First-principles data

We ran r2SCAN+rVV10 on the reaction B-O + HCl → B-Cl + H-O of one molecule with one B-O bond in BSG oxide with a 4:15 B-to-Si atomic ratio (simulation cell Si30B8O72) (at one 1.36 Å bond picked as typical, with the attacked B bonded to 3 O, and the leaving O to 1 B and 1 Si at an angle of 143° to the bond, with the molecule beside it, before it reacts) (remark: the glass is a bond-switching model) and found that its leaving-group distance d(B–O_lg) at the attacked B is 1.36 Å, its r(B_attacked–Cl_molecule) is 3.00 Å, its distance between the Cl of the molecule and the transferred H is 1.29 Å and its d(O_leaving–H_transferred) is 3.03 Å. When the reaction B-O + CH3OH → B-OCH3 + H-O of one molecule with one B-O bond in BPSG dielectric containing three boron and two phosphorus atoms per 14 silicon atoms (represented by Si28B6P4O75) (at one 1.36 Å bond picked as typical, with the attacked B bonded to 3 O, and the leaving O to 1 B and 1 Si at an angle of 124° to the bond, in the product) is calculated with r2SCAN+rVV10 (remark: the glass is a bond-switching model), the leaving-group distance d(B–O_lg) at the attacked B is 2.25 Å, the r(B_attacked–O_molecule) is 1.36 Å, the distance between the O of the molecule and the transferred H is 3.35 Å and the d(O_leaving–H_transferred) is 0.97 Å.